Calculated properties

r²SCAN run on InSc3O2 (No. 59), (101) facet finished: surface energy per unit area = 0.98 J m⁻²